Within HSEsol, a tungsten-on-tantalum substitution (W_Ta) in GaTa₂C MAX phase (1 in 16) is found to have a density of states within about 0.4 eV of the Fermi level of 0.282 states/eV per atom.

Within r²SCAN, a neutral calcium vacancy defect (Vac_Ca) (site 3 of 3) in InCa₅ (P4/mmm, No. 123) (24-atom cell) is found to have a density of states within about 0.4 eV of the Fermi level of 0.913 states/eV per atom.

Within PBEsol, BiUTe (P4/nmm, No. 129) is found to have a density of states within about 0.4 eV of the Fermi level of 2.236 states/eV per atom, a spin polarisation near the Fermi level of 85.99 % and a largest spin moment on one atom of 2.401 μB.

A neutral cobalt vacancy defect (Vac_Co) (6-fold site) in AlCoHf (P31m, No. 157) (27-atom cell) was studied in PBEsol, where its density of states within about 0.4 eV of the Fermi level equals 0.676 states/eV per atom.

A neutral P vacancy (site 1 of 3) in Y6P5As (C2/m) (36-atom cell) was studied in PBEsol, where its density of states within about 0.4 eV of the Fermi level equals 0.217 states/eV per atom.

Within r²SCAN+rVV10, Pd substituting for Au (site 3 of 3) in NiAu3 (I4/mmm) (3.33% Pd) (remark: doubtful) is found to have a density of states within about 0.4 eV of the Fermi level of 0.783 states/eV per atom.

Within TPSS, Hf3ZrTaS10 (P3m1) is found to have a density of states within about 0.4 eV of the Fermi level of 0.222 states/eV per atom.

Within v2-sregTM, Te₃As₄ (C2/m, No. 12) is found to have a density of states within about 0.4 eV of the Fermi level of 0.201 states/eV per atom.

Mo₁₅CuN₁₆ (P3m1, No. 156) was studied in r²SCAN, where its density of states within about 0.4 eV of the Fermi level equals 0.401 states/eV per atom.

Fe6GaGe (P4/mmm) was studied in PBEsol, where its density of states within about 0.4 eV of the Fermi level equals 0.667 states/eV per atom, its spin polarisation near the Fermi level equals -44.94 % and its largest spin moment on one atom equals 2.281 μB.

Li substituting for Ag in Ti2Ag (I4/mmm) (1 in 9) was studied in r²SCAN+SOC, where its density of states within about 0.4 eV of the Fermi level equals 0.765 states/eV per atom.

Within MS-B86bl, Ag₄LaMg₈ (I4/mmm, No. 139) is found to have a density of states within about 0.4 eV of the Fermi level of 0.511 states/eV per atom.

A lead-on-antimony substitution (Pb_Sb) in Fe₄CaSb₁₂ skutterudite (1 in 24) was studied in LDA, where its density of states within about 0.4 eV of the Fermi level equals 0.796 states/eV per atom, its spin polarisation near the Fermi level equals -31.62 %, its net spin moment of the cell equals 4.091 μB and its largest spin moment on one atom equals 0.576 μB.

Within r²SCAN+rVV10, a neutral platinum-on-selenium antisite defect (Pt_Se) in PtSeTe (P3m1, No. 156) (27-atom cell) is found to have a density of states within about 0.4 eV of the Fermi level of 0.264 states/eV per atom.

Within PBEsol, Cd substituting for Fe in FeSi2 (P4/mmm) (1 in 8) is found to have a density of states within about 0.4 eV of the Fermi level of 0.448 states/eV per atom, a spin polarisation near the Fermi level of 18.64 %, a net spin moment of the cell of 2.327 μB and a largest spin moment on one atom of 0.451 μB.

A neutral germanium vacancy defect (Vac_Ge) in SnAl₂Sr₃Ge (Imm2, No. 44) (35-atom cell) was studied in HSE06, where its density of states within about 0.4 eV of the Fermi level equals 0.303 states/eV per atom.